| crystal | symmetry | case | functional | remark | result | experiment |
|---|---|---|---|---|---|---|
| vanadium aluminum carbide MAX phase | - | Si-for-C substitution, 1 out of 8 | OFR2 | - | density of states within about 0.4 eV of the Fermi level 0.613 states/eV per atom | - |
| Mo2SSe2Te | P3m1, No. 156 | neutral Mo vacancy (next to 3 S and 3 Se), supercell size: 24 atoms | r2SCAN+SOC | - | calculated gap between filled and empty levels 0.000 eV | - |
| AgYS2 | C2/m, No. 12 | neutral S vacancy (site 2 of 2), supercell size: 32 atoms | HSE06 | - | calculated widest gap near the Fermi level 2.268 eV; calculated gap between filled and empty levels 2.268 eV | - |
| InAu3 | - | (001) surface slab, ~10 Å thick, outermost In replaced by Al | BEEF-vdW | - | work function 5.29 eV | - |
| ordered Cs0.75Rb0.25Hg | P1, No. 1 | - | PET-MAD-S 1.6 (machine-learned potential) | - | formation energy -0.24 eV per atom | - |
| (100) CuSr2Ge2O7 surface | P-421m, No. 113 | 8.3 Å thin film | PBEsol | - | magnetic moment 0.08 μB per atom | - |
| (100) Ni3CaSb2 surface | C2/m, No. 12 | 14.2 Å thin film | LDA | - | calculated band gap 0.00 eV | - |
| Rh3Mg2Si | Cmmm, No. 65 | neutral Mg vacancy (next to 6 Mg and 8 Rh), 36-atom cell, chemical potentials of the pure elements | PET-OMAD-S (machine-learned potential) | - | formation energy 2.97 eV | - |
| LTO lanthanum cuprate | - | Bi-for-Cu substitution, 1 out of 4 | HSE06 | - | density of states within about 0.4 eV of the Fermi level 0.119 states/eV per atom | - |
| PdHfSi | Pnma, No. 62 | As-for-Si substitution, 1 out of 8 | HSE06 | - | calculated gap between filled and empty levels 0.000 eV | - |
| Al2InBN4 | P-42m, No. 111 | neutral Li interstitial, 64-atom cell, chemical potentials of the pure elements | LDA | doubtful: it includes the strain energy of another functional's geometry | formation energy 0.90 eV | - |
| IrNb | P4/mmm, No. 123 | Li-for-Ir substitution, 1 out of 16 | HSE06 | doubtful: it includes the strain energy of another functional's geometry | substitution energy 1.67 eV | - |
| (010) orthorhombic beryllium silicon nitride surface | - | 8.6 Å thin film | r2SCAN | - | surface energy 2.61 J/m² | - |
| ZrNi2Si | P63/mmc | - | PBEsol | - | density of states within about 0.2 eV of the Fermi level 0.687 states/eV per atom; shear modulus (Hill average) 93.94 GPa; Young's modulus (Hill average) 241.9 GPa; elastic constant C11 331.6 GPa; elastic constant C12 149.5 GPa; elastic constant C13 113.3 GPa | - |
| Au2Al | Pnma | - | LDA | doubtful: it includes the strain energy of another functional's geometry | formation energy -0.38 eV per atom | Au2Al (γ): formation enthalpy = -104.7 kJ/mol |
| ZnPt2LaSi | P4/nmm, No. 129 | - | r2SCAN+SOC | - | density of states within about 0.2 eV of the Fermi level 0.673 states/eV per atom | - |
| alpha-niobium subcarbide | Pnma, No. 62 | Ge-for-C substitution, 1 out of 8 | r2SCAN+D3(BJ)-ATM | - | density of states within about 0.4 eV of the Fermi level 0.444 states/eV per atom | - |
| Al4Pt3TiY2 | P-4m2, No. 115 | neutral Al-on-Pt antisite (8-fold site), 30-atom cell, chemical potentials of the pure elements | r2SCAN+SOC | doubtful: it includes the strain energy of another functional's geometry | formation energy 1.50 eV | - |
| ReMo3S6Se2 | Imm2, No. 44 | Ta-for-Mo substitution (next to 6 S), 1 out of 6 | r2SCAN+D3(BJ) | - | lattice constant a 3.218 Å; lattice constant b 25.13 Å; lattice constant c 5.528 Å; mean distance from the doped site to its 6 nearest neighbours 2.441 Å; change in volume per atom 0.192 % | - |
| VWO4 | I41md, No. 109 | - | HSE06 | - | calculated band gap 0.00 eV | - |
| tetragonal hafnia | - | Er-for-Hf substitution, 1 out of 8 | PBEsol | - | net spin moment of the cell 4 μB; largest spin moment on one atom 3.057 μB | - |
| AgWSr2O6 | C2/m, No. 12 | neutral Sr vacancy, 30-atom cell, chemical potentials of the pure elements | r2SCAN | - | formation energy 7.89 eV | - |
| MnPtCu2 | I4/mmm | (100) surface, 3.7 Å film | HSE06 | - | largest spin moment on one atom 4.518 μB | - |
| Al3P2As | P-4m2, No. 115 | Si-for-Al substitution (site 4 of 4), 1 out of 24 | r2SCAN | - | substitution energy 2.09 eV | - |